r²SCAN+rVV10 predicts that SrTlF<sub>3</sub> (space group R3c) has a density of 5.97 g/cm3 and a cohesion energy of 4.62 eV/atom.

r²SCAN+U predicts that Fe<sub>2</sub>Ca<sub>2</sub>O<sub>5</sub> (space group C2/c) has a density of 4.19 g/cm3. Measurements on Fe2Ca2O5 (srebrodolskite, Pnma) find a density of 4.03 g/cm³ (calculated from X-ray cell).

r2SCAN predicts that TlNa<sub>5</sub>O<sub>4</sub> (space group P2<sub>1</sub>2<sub>1</sub>2) has a density of 4.32 g/cm3, a decomposition energy ΔE<sub>d</sub> (compound minus competing phases) of 24 meV atom⁻¹ and a cohesion energy of 3.20 eV/atom.

r2SCAN predicts that V<sub>2</sub>NbSi (space group Ama2) has a density of 6.55 g/cm3, a cohesion energy of 5.53 eV/atom and an electronic DOS g(E<sub>F</sub>) of 0.94 per eV per atom.

r²SCAN+rVV10 gives TaSn<sub>2</sub>CrO<sub>6</sub> (space group R3) a density of 6.07 g/cm3, a decomposition energy ΔE<sub>d</sub> (compound minus competing phases) of 46 meV atom⁻¹ and a cohesion energy of 5.88 eV/atom.

PBE gives BiAgK<sub>2</sub> (space group Cmcm) a density of 4.43 g/cm3 and a cohesion energy of 2.05 eV/atom.

r2SCAN gives AlCoSi (space group Pnma) a density of 5.06 g/cm3, a cohesion energy of 4.64 eV/atom and an electronic DOS g(E<sub>F</sub>) of 0.281 per eV per atom.

r2SCAN predicts that AlLiNa<sub>2</sub>F<sub>6</sub> (space group R-3) has a density of 3.09 g/cm3, a decomposition energy ΔE<sub>d</sub> (compound minus competing phases) of 8 meV atom⁻¹ and a cohesion energy of 4.69 eV/atom.

r²SCAN+rVV10 predicts that Bi<sub>5</sub>TiDy<sub>3</sub> (space group Pbcm) has a density of 10.19 g/cm3, a decomposition energy ΔE<sub>d</sub> (compound minus competing phases) of 144 meV atom⁻¹ and an electronic DOS g(E<sub>F</sub>) of 0.55 per eV per atom.

r2SCAN predicts that PdMn<sub>2</sub>Sr<sub>2</sub>Sb<sub>4</sub> (space group P4mm) has a density of 6.19 g/cm3, a decomposition energy ΔE<sub>d</sub> (compound minus competing phases) of 25 meV atom⁻¹, a cohesion energy of 3.44 eV/atom and an electronic DOS g(E<sub>F</sub>) of 0.34 per eV per atom.

PBE predicts that Eu2RuRhSi2 (space group P-4m2) has a density of 7.51 g/cm3, a decomposition energy ΔE<sub>d</sub> (compound minus competing phases) of -17 meV atom⁻¹, a cohesion energy of 5.03 eV/atom and an electronic DOS g(E<sub>F</sub>) of 0.81 per eV per atom.

r2SCAN gives NiCsO<sub>2</sub> (space group C2/c) a density of 4.22 g/cm3, a decomposition energy ΔE<sub>d</sub> (compound minus competing phases) of 12 meV atom⁻¹ and a cohesion energy of 4.07 eV/atom.

r²SCAN+rVV10 gives IrCs<sub>4</sub>O<sub>4</sub> (space group C2/m) a density of 6.08 g/cm3, a decomposition energy ΔE<sub>d</sub> (compound minus competing phases) of -73 meV atom⁻¹ and a cohesion energy of 3.86 eV/atom.

r²SCAN+U gives MnFeO4 (space group Cmcm) a density of 4.16 g/cm3 and a decomposition energy ΔE<sub>d</sub> (compound minus competing phases) of 230 meV atom⁻¹.

r2SCAN gives Be<sub>4</sub>URbP<sub>4</sub> (space group P4/mmm) a density of 4.71 g/cm3, a decomposition energy ΔE<sub>d</sub> (compound minus competing phases) of 28 meV atom⁻¹ and a cohesion energy of 4.11 eV/atom.

r2SCAN predicts that Li2MoO3 (space group C2/m) has a density of 5.00 g/cm3, a decomposition energy ΔE<sub>d</sub> (compound minus competing phases) of 51 meV atom⁻¹, a cohesion energy of 5.06 eV/atom and an electronic DOS g(E<sub>F</sub>) of 0.03 per eV per atom. In experiments on Li2MoO3 (α, cubic, Fm-3m), the density is 4.89 g/cm³ (X-ray density, X-ray diffraction).

r2SCAN predicts that W<sub>2</sub>Ca<sub>2</sub>SrBa<sub>3</sub>O<sub>12</sub> (space group P1) has a density of 6.48 g/cm3, a decomposition energy ΔE<sub>d</sub> (compound minus competing phases) of 8 meV atom⁻¹ and a cohesion energy of 6.17 eV/atom.

r2SCAN predicts that MoZnO<sub>4</sub> (space group C222<sub>1</sub>) has a density of 2.46 g/cm3, a decomposition energy ΔE<sub>d</sub> (compound minus competing phases) of 44 meV atom⁻¹ and a cohesion energy of 5.02 eV/atom. Experimentally, MoZnO4 (P-1) has a density of 4.34 g/cm³.

r²SCAN+rVV10 gives HfICl (space group C2/m) a density of 7.17 g/cm3, a decomposition energy ΔE<sub>d</sub> (compound minus competing phases) of 83 meV atom⁻¹ and a cohesion energy of 4.48 eV/atom.

r2SCAN predicts that orthorhombic AlAgO<sub>2</sub> has a density of 5.44 g/cm3, a decomposition energy ΔE<sub>d</sub> (compound minus competing phases) of 83 meV atom⁻¹ and a cohesion energy of 5.14 eV/atom.

r2SCAN gives Co<sub>4</sub>CeP<sub>2</sub> (space group Cmmm) a density of 7.56 g/cm3, a cohesion energy of 4.86 eV/atom and an electronic DOS g(E<sub>F</sub>) of 0.902 per eV per atom.

r2SCAN gives ZnPd<sub>2</sub>Ni (space group P4/mmm) a density of 10.40 g/cm3, a decomposition energy ΔE<sub>d</sub> (compound minus competing phases) of 96 meV atom⁻¹, a cohesion energy of 3.84 eV/atom and an electronic DOS g(E<sub>F</sub>) of 0.74 per eV per atom.

r2SCAN gives TcAl (space group P4/nmm) a density of 7.41 g/cm3, a cohesion energy of 5.38 eV/atom and an electronic DOS g(E<sub>F</sub>) of 0.164 per eV per atom.

PBE predicts that hexagonal NiSe (space group P63/mmc) has a density of 7.38 g/cm3, a decomposition energy ΔE<sub>d</sub> (compound minus competing phases) of 56 meV atom⁻¹, a cohesion energy of 3.92 eV/atom and an electronic DOS g(E<sub>F</sub>) of 0.67 per eV per atom. Measurements on it find a density of 7.2 g/cm³ (hexagonal, 298 K). Measurements on NiSe (phase not stated) find a cohesive energy of 728 kJ/mol (heats of formation).